additional N atom in a-Ru37Ta37N26, averaged over supercells, rate-determining saddle of the easiest path percolating through the periodic cell by DFT (r2SCAN) (remark: a learned potential made the glass) → r_min from N to the host 1.94 Å, number of nearest neighbors of N 4.3